Crystal  Symmetry  Theory  Remark  Real part of the refractive index  Birefringence magnitude
Cs$_2$W$_3$O$_9$(TeO$_3$)  No. 173  r²SCANh  of the electrons alone, at long wavelengths  1.97  0.140